First-principles data

crystal	symmetry	system	functional	result
ZnSbAsO	P4/nmm	-	DFT (r2SCAN)	computed energy band gap 0.0 eV
YSc₂Al₂N₅	R3m	+1.5% (101̄0) biaxial strain	MACE-MPA-0+D3(BJ) (machine-learned potential)	atomic volume 11 Å³/atom
ordered Zr₀.₂Hf₀.₈N	I4/mmm	-	DFT (LDA)	ΔHf -2.2 eV/atom
La₂CoNi	R3m	pressure: 4 GPa	WC	density of states N(E) averaged over approximately EF ± 0.2 eV 1.181 states/eV per atom
ordered Ge₀.₇₅Si₀.₂₅	P3m1	-1.5% (0001) biaxial strain	B3PW91	computed min. direct gap 1.483 eV
TiCO₄	Cmmm	-	DFT (PBEsol)	computed energy band gap 0.0 eV
cubic Sr₂ZnMoO₆	-	pressure: 5 GPa	DFT (PBE)	a 7.927 Å; ρ 5.768 g/cm3; average nearest-neighbour interatomic distance 2.104 Å; shortest Mo–neighbor distance in the first coordination shell 1.911 Å; longest Mo bond length in the first coordination shell 1.911 Å; relative volume variation -3.373 %
MgCd₃S₂Se₂	Cm	-	HSE06@PBE	computed min. direct gap 2.064 eV
ordered FeS₀.₅Se₀.₅	P2₁/m	-	DFT (PBEsol)	atomic volume 14 Å³/atom
BaBrI	F4̄3m	pressure: 8 GPa	DFT (PBEsol)	atomic volume 34 Å³/atom
W₃ZrSe₈	P6̄m2	-	GFN1-xTB (tight binding)	Voigt–Reuss–Hill shear modulus 27.24 GPa; isotropic Young's modulus in the Voigt–Reuss–Hill (VRH) scheme 69.47 GPa; C11 148.9 GPa; C12 38.30 GPa; C13 13.52 GPa; C33 72.29 GPa
B2 W₀.₅Mo₀.₅	Pm3̄m	-	vdW-DF2	computed energy band gap 0.0 eV
SnSi5C6	Cm	-	DFT (r2SCAN)	mh* (harmonic average over directions) 0.734 m_e
ordered Mg₀.₅Hg₀.₅S	P4̄m2	-2.4% (001) biaxial strain	HSE06@PBE	computed min. direct gap 2.122 eV
HgBe₅Te₆	Cm	-	DFT (PBEsol)	total (electronic + ionic) dielectric constant 10
WZr₂TaSi₄	Pmmm	-	DFT (PBE)	density of states N(E) averaged over approximately EF ± 0.2 eV 0.561 states/eV per atom